Simulation summary

* AlEt3 adsorbed on GaN(0001), with NH2 on three in four of the top Ga atoms and NH3 on the rest, 0.95 intact molecules per nm²: r2SCAN+rVV10 (remark: the slab has an unscreened polarization field) Q_Bader(adsorbate), net 0.00 e, vacuum-level change caused by the adsorbate 1.04 eV
* Rh(CH2CHCH2)(CO)2 on the Si-terminated RhSi(011) surface (MnP type, axes b < a < c) with a precoverage of 20.2 Rh per nm², surface cell area 1.58 nm²: rev-vdW-DF2 (remark: an adsorbed state may be short-lived; it may split as it lands) adsorbate net charge from Bader charge analysis -0.69 e, change in surface work function after adsorption -0.21 eV, largest harmonic frequency of the adsorbed species 3121 cm⁻¹
* SiH3SiH2SiH2 on the Si-terminated (110) surface of Mo3Si precovered with 17.0 O/nm², surface cell area 1.35 nm²: rev-vdW-DF2 (remark: the surface itself rearranges; the layer has a lower arrangement that the search missed; the search may have missed a lower arrangement of the layer; may include a further rebuilding of the surface) adsorbate net charge from Bader charge analysis 0.57 e, change in surface work function after adsorption 0.08 eV, largest harmonic frequency of the adsorbed species 2187 cm⁻¹
* acetic acid on the clean GaP(110) surface, 0.80 intact molecules per nm²: r2SCAN+rVV10 Q_Bader(adsorbate), net -0.02 e, vacuum-level change caused by the adsorbate -0.66 eV
* SiH2Cl2(ads) on TaSi2(10-12) (Si-term., 3.9 N(CH3)2/nm² preadsorbed), surface cell area 1.53 nm²: rev-vdW-DF2 (remark: an adsorbed state may be short-lived; it may split as it lands) adsorbate net charge from Bader charge analysis -0.01 e, change in surface work function after adsorption 0.26 eV, largest harmonic frequency of the adsorbed species 2214 cm⁻¹
* enol form of acetylacetone adsorbed on the clean InAs(110) surface, 0.64 intact molecules per nm²: r2SCAN+rVV10 Q_Bader(adsorbate), net -0.03 e, vacuum-level change caused by the adsorbate -0.87 eV
* SiH3 adsorbed on Ir(111) precovered with 1.9 hfac per nm², 1.61 nm² cell, hfac: hexafluoroacetylacetonate: rev-vdW-DF2 (remark: a bond is so stretched that an adsorbate may be little more than its pieces; an adsorbed state may be short-lived) adsorbate net charge from Bader charge analysis 0.83 e, change in surface work function after adsorption -0.16 eV, largest harmonic frequency of the adsorbed species 2124 cm⁻¹
* MoCl5 adsorbed on bare Ti(0001), coverage 0.84 per nm², intact: r2SCAN+rVV10 (remark: the slab's magnetism is unchecked; the slab's magnetism is probably much exaggerated; at best metastable, as a reacted form is lower in r2SCAN+rVV10; some Bader basins are ill defined) Q_Bader(adsorbate), net -3.11 e
* SiH2CH3(ads) on (Ni,Si)-terminated NiSi(111) with Cl preadsorbed at 6.9 nm⁻², surface cell area 1.16 nm²: rev-vdW-DF2 adsorbate net charge from Bader charge analysis 0.25 e, change in surface work function after adsorption -0.37 eV, largest harmonic frequency of the adsorbed species 3044 cm⁻¹
* CCHCHCC adsorbed on Al/Ru-terminated RuAl(110): rev-vdW-DF2 adsorbate net charge from Bader charge analysis -2.07 e, adsorption-induced work function change at a coverage of one adsorbate per 1.01 nm² -0.23 eV, largest harmonic frequency of the adsorbed species 3055 cm⁻¹
* RhO(hfac)* on Rh(100), hfac: hexafluoroacetylacetonate: rev-vdW-DF2 adsorbate net charge from Bader charge analysis -1.35 e, adsorption-induced work function change at a coverage of one adsorbate per 1.82 nm² 0.11 eV, largest harmonic frequency of the adsorbed species 3083 cm⁻¹
* octafluorocyclobutane adsorbed on fluorinated bixbyite Y2O3(111), with 3.1 bridging F per nm², 0.52 intact molecules per nm²: r2SCAN+rVV10 Q_Bader(adsorbate), net -0.05 e, vacuum-level change caused by the adsorbate -0.11 eV